Computed values

Crystal	System	Method	Remark	Quadrupole coupling C_Q of ¹⁷O [MHz]
a-InGaZnO4 cooled at a rate of 3 × 10¹² K/s	O atom (bonded to 2 In, 1 Ga and 1 Zn; 3.24 Å from the defect) at an O vacancy holding one H (charge +1; as H on metal; the missing O was bonded to 3 In and 1 Zn; nearest metals Zn at 2.0 Å, In at 2.0 Å, In at 2.7 Å, In at 3.1 Å and Ga at 3.3 Å)	HSE06 on r2SCAN geometries	such values missed their lab check; a learned potential made the glass	1.71